{"formula": "clean W(110)", "case": "reaction Hf(OiPr)4 → Hf(OiPr)3* + OiPr* (Hf(OiPr)4 = tetraisopropoxohafnium) at a full inhibitor layer of acetylacetone (enol) (bound by Hacac → C5H7O2* + ½ H2; 2.7 per nm²), 1.48 nm² cell", "xc": "r2SCAN+rVV10", "remark": "not checked against measurements", "energy of the adsorbed products relative to the separated reactants [eV]": 1.03}
{"formula": "dissociation of adsorbed TiF2 into adsorbed TiF and adsorbed F on the Si-terminated (021) surface of C49-TiSi2 (indexed with a < c < b)", "xc": "RPBE//rev-vdW-DF2", "remark": "this method puts whole depositions too far uphill; the surface itself rearranges", "reaction energy with each species adsorbed separately [eV]": -0.10}
{"formula": "bare Co(0001)", "case": "reaction CoCp2 → Co(C5H5)* + C5H5* (CoCp2 = bis(cyclopentadienyl)cobalt) at a full inhibitor layer of bis(dimethylamino)dimethylsilane (bound by SiMe2(NMe2)2 → SiC6H17N2* + ½ H2; 0.7 per nm²), 1.47 nm² cell", "xc": "optB88-vdW//r2SCAN+rVV10", "remark": "not checked against measurements; the inhibitors move aside, over an unknown barrier", "energy of the adsorbed products relative to the separated reactants [eV]": -2.54}
{"formula": "bond scission in SiHBr2* yielding SiHBr* + Br* on Si-terminated TiSi(210) (axes chosen so that b < c < a)", "xc": "optB88-vdW//rev-vdW-DF2", "remark": "not checked against measurements", "reaction energy with each species adsorbed separately [eV]": -0.09}
{"formula": "borophosphosilicate glass with a 3:2:14 molar ratio of boron to phosphorus to silicon (model composition Si28B6P4O75)", "case": "reaction Si-O + NH3 → Si-NH2 + H-O of one molecule with one Si-O bond, at one 1.66 Å bond picked for a low transition state, with the attacked Si bonded to 4 O, and the leaving O to 1 P and 1 Si at an angle of 123° to the bond", "xc": "PBE0-D3(BJ) on r2SCAN+rVV10 geometries", "remark": "the same calculation in r2SCAN+rVV10 missed its lab check on reaction energies; the glass is a bond-switching model; other bonds change too; includes a lasting rearrangement of the glass", "E(product) − E(empty glass) − E(free molecule) [eV]": -0.04}
{"formula": "reaction Ru(Me-amd)* + O* → Ru(CH3NC(CH3)NCH2)* + OH* on Ru(10-11)", "case": "Me-amd: N,N'-dimethylacetamidinate", "xc": "RPBE//rev-vdW-DF2", "remark": "this method puts whole depositions too far uphill", "reaction energy with each species adsorbed separately [eV]": -0.04}
{"formula": "α-cristobalite SiO2(101) with 4.9 OCH3 per nm²", "case": "reaction OMe* + aniline → NHPh* + MeOH, 1.63 nm² cell", "xc": "rev-vdW-DF2//r2SCAN+rVV10", "remark": "not checked against measurements", "energy of the adsorbed products relative to the separated reactants [eV]": -0.04, "ΔE_rxn (separated reactants → separated products) [eV]": 0.28, "desorption energy E_des of the gas-phase product [eV]": 0.31}
{"formula": "amorphous HfO2 film surface with an areal OH density of 6.7/nm²", "case": "reaction [C2H5S]* + Hf(NMe2)4 → NMe2* + [C2H5S]Hf(NMe2)3 (Hf(NMe2)4 = tetrakis(dimethylamido)hafnium) at a full inhibitor layer of ethanethiol (bound by EtSH + OH* → C2H5S* + H2O; 3.3 per nm²), 1.19 nm² cell", "xc": "optB88-vdW//r2SCAN+rVV10", "remark": "not checked against measurements; in the adsorbed product the ligand only bridges to the surface; one patch of a glass that a learned potential made", "energy of the adsorbed products relative to the separated reactants [eV]": -0.83}
{"formula": "Ir(CO)4(a) → Ir(CO)3(a) + CO(a) on the iridium (111) surface", "xc": "optB88-vdW//rev-vdW-DF2", "remark": "this method puts whole depositions too far uphill; a ligand is bound by another atom than usual", "reaction energy with each species adsorbed separately [eV]": -0.77}
{"formula": "(110) surface of silicon with every outermost atom terminated by a single hydrogen atom", "case": "etch step (*Si)(*SiH)SiF2 + H2O2(g) → (*Si)SiF2(OH) + *SiH(OH) (H2O2 breaking the Si-Si chain bond; once the site has reacted with 1 HF), 1.25 nm² cell", "xc": "rev-vdW-DF2//r2SCAN+rVV10", "remark": "not checked against measurements", "ΔE_rxn from isolated reactants to product [eV]": -4.50, "ΔE_rxn (separated reactants → product, best site found) [eV]": -4.57}
{"formula": "elementary step CH2C(O)CHC(CH2)O* → CH2C(O)CHC(CH)O* + H* on CO-covered Rh(111) with 6.0 preadsorbed CO per nm²", "case": "1.01 nm² cell", "xc": "rev-vdW-DF2", "remark": "not checked against measurements", "reaction energy with each species adsorbed separately [eV]": 0.62}
{"formula": "reaction NbCp2* → Nb(cyclo[CCHCHCHCH])(Cp)* + H* on Si-terminated NbSi2(10-12)", "xc": "rev-vdW-DF2", "remark": "this method puts whole depositions too far uphill", "reaction energy with each species adsorbed separately [eV]": -0.85}